1. amorphous InGaZnO<sub>4</sub> with a low mass density of 4.75 g cm⁻³, O atom (bonded to 2 Ga and 1 Zn; 3.02 Å from the defect) at an O vacancy holding two H (charge +2; as one H on metal and a hydroxyl; the missing O was bonded to 1 In and 3 Zn; nearest metals Zn at 1.9 Å, In at 1.9 Å, Zn at 2.0 Å, Zn at 3.1 Å and Zn at 3.2 Å): LAK on r2SCAN geometries (remark: such values missed their lab check; a learned potential made the glass) electric quadrupole coupling constant C_Q of the O-17 nucleus 4.96 MHz